HPTe₃ [R-3]; DFT (PBEsol); density of electronic states g(E) within roughly 0.2 eV on either side of the Fermi level 0.458 states/eV per atom